Calculated properties

gaseous PtI2, 10 Pa in N2 carrier gas at 100 Pa / unimolecular rate theory on CCSD(T)//PBE0-D3(BJ) (remark: the same calculation in ωB97M-V missed its lab check on main-group rates; a large T1 diagnostic; the program warned about an electronic state; spin-orbit coupling is treated only roughly) / log10 of an upper bound on the total one-step unimolecular decomposition rate in s⁻¹ (100 °C): -19.6 / log10 of an upper bound on the total one-step unimolecular decomposition rate in s⁻¹ (200 °C): -13.4 / log10 of an upper bound on the total one-step unimolecular decomposition rate in s⁻¹ (300 °C): -9.3 / log10 of an upper bound on the total one-step unimolecular decomposition rate in s⁻¹ (400 °C): -6.5 / temperature at which an upper bound on the total one-step unimolecular decomposition rate reaches 0.01 s⁻¹: 675 °C
gaseous CH2CHCHCO, 10 Pa in N2 carrier gas at 100 Pa / unimolecular rate theory on ωB97M(2)//PBE0-D3(BJ) (remark: the same calculation in ωB97M-V missed its lab check on main-group rates; faster routes may be missing; the fastest channel needs a change of spin, so may be far slower; a species has a lower, rearranged form) / log10 of an upper bound on the total one-step unimolecular decomposition rate in s⁻¹ (100 °C): -20.3 / log10 of an upper bound on the total one-step unimolecular decomposition rate in s⁻¹ (200 °C): -12.4 / log10 of an upper bound on the total one-step unimolecular decomposition rate in s⁻¹ (300 °C): -7.4 / log10 of an upper bound on the total one-step unimolecular decomposition rate in s⁻¹ (400 °C): -4.1 / temperature at which an upper bound on the total one-step unimolecular decomposition rate reaches 0.01 s⁻¹: 485 °C
gaseous ZrBr3, 10 Pa in 100 Pa of N2 / unimolecular rate theory on ωB97M(2)//PBE0-D3(BJ) (remark: the same calculation in ωB97M-V missed its lab check on main-group rates; a ground state's spin is unsure) / log10 of an upper bound on the total one-step unimolecular decomposition rate in s⁻¹ (100 °C): -47.1 / log10 of an upper bound on the total one-step unimolecular decomposition rate in s⁻¹ (200 °C): -34.4 / log10 of an upper bound on the total one-step unimolecular decomposition rate in s⁻¹ (300 °C): -26.2 / log10 of an upper bound on the total one-step unimolecular decomposition rate in s⁻¹ (400 °C): -20.5
gaseous CH3CH(CH3)NHCCH, 10 Pa in N2 carrier gas at 100 Pa / unimolecular rate theory on ωB97M(2)//PBE0-D3(BJ) (remark: the same calculation in ωB97M-V missed its lab check on main-group rates; faster routes may be missing) / log10 of an upper bound on the total one-step unimolecular decomposition rate in s⁻¹ (100 °C): -21.7 / log10 of an upper bound on the total one-step unimolecular decomposition rate in s⁻¹ (200 °C): -12.9 / log10 of an upper bound on the total one-step unimolecular decomposition rate in s⁻¹ (300 °C): -7.2 / log10 of an upper bound on the total one-step unimolecular decomposition rate in s⁻¹ (400 °C): -3.2 / temperature at which an upper bound on the total one-step unimolecular decomposition rate reaches 0.01 s⁻¹: 435 °C